Computed values

Task: estimate the PBE result for BaSrTa₂O₆ in No. 123.
Answer: density of states within about 0.4 eV of the Fermi energy 0.242 states/eV per atom

Q: What does AM05 give for a (0001)-oriented surface of NaBi₃ in No. 194 (5.6-Å-thick slab)?
A: The density of states within about 0.2 eV of the Fermi energy is 0.626 states/eV per atom.

Q: What does HSE06 give for the (110) surface of galena (PbS) in Fm-3m (8.5 Å film)?
A: The theoretical minimum direct energy gap is 2.131 eV.
As measured, bulk PbS (rocksalt, Fm-3m) has a smallest direct gap of 0.41 eV (300 K).

Q: What does PBE give for a neutral N vacancy in Fe8CN in Fm-3m (40-atom cell, from the pure elements)?
A: The E_form is 0.80 eV.

Q: What does rigid-ion Morse (force field) give for the (100) surface of TiSiO4 in Cmmm (9.4 Å film)?
A: The specific surface energy is 2.02 J m⁻².

Task: estimate the LDA result for a (11-20)-oriented surface of InAl₂BSb₄ in No. 160 (6.3-Å-thick slab).
Answer: specific surface energy 0.44 J m⁻²

Task: estimate the EAM (force field) result for Fe₁₄CoPd in No. 221.
Answer: Voigt–Reuss–Hill shear modulus 77.02 GPa, Hill Young's modulus EH 201.6 GPa, maximum zone-centre vibrational frequency of the computational cell 313.7 cm-1, mixing energy relative to Fe₇Co and Fe₇Pd in the Im-3m structure -2.869 meV per atom, VRH Poisson's ratio 0.309 and longitudinal sound velocity vl (polycrystalline) 5.785 km/s

Q: What does PBEsol give for Sr₂HfTiO₆ in No. 87?
A: The average electronic part of the relative permittivity is 5.252.